With HSE06 ΔSCF on r2SCAN geometries, we obtain for B on N's site next to Si on B's site in h-BN (space group P63/mmc) (at the measured lattice, charge -1, atom: B with 2 B at 1.60 Å and 1 Si at 1.75 Å, part of the defect) (remark: such values missed their lab check, which had only other elements) a core-level B 1s binding-energy shift (relative to the perfect crystal) of -6.48 eV.